Y2FeAgC (space group P4/mmm) was studied in r²SCAN, where its volume-normalized absorption cross section of a small nanosphere in water (400–700 nm) equals 18 μm²/μm³ and its volume-normalized absorption cross section of a small nanosphere in water (700–1350 nm) equals 9.2 μm²/μm³.
BAsO3 (space group P-1) was studied in r²SCAN+rVV10, where its average B Bader charge equals 2.43 e, its average As Bader charge equals 1.88 e and its average O Bader charge equals -1.44 e.